- Hg2ZnS3 [Imm2, #44], (010) slab: r²SCAN+rVV10 surface energy γ 0.40 J m-2
- LiSrCu [C2/m, #12], (100) slab: r2SCAN surface energy γ 0.36 J m-2
- schafarzikite-type MnSb2O4, (210) slab: r2SCAN (remark: may be polar) surface energy γ 0.42 J m-2
- Sc2NiGa8 [P4/mmm, #123], (113) slab, non-spin-polarized: r2SCAN surface energy γ 0.96 J m-2
- Tb4N3 [I4/mmm], (100) surface: r2SCAN surface energy γ 1.02 J m-2
- Y5Au2 [C2/c, #15], (11-1) slab: r2SCAN surface energy γ 1.16 J m-2
- 2H-silicon, (10-12) slab: r2SCAN surface energy γ 1.69 J m-2; vs measured: Si (Fd-3m): surface energy = 1.24 J/m² (single crystal, solid-vapour)
- NaNi4H8 [I-4m2, #119], (110) slab, non-spin-polarized: r2SCAN (remark: perhaps lowered by a distortion) surface energy γ 0.91 J m-2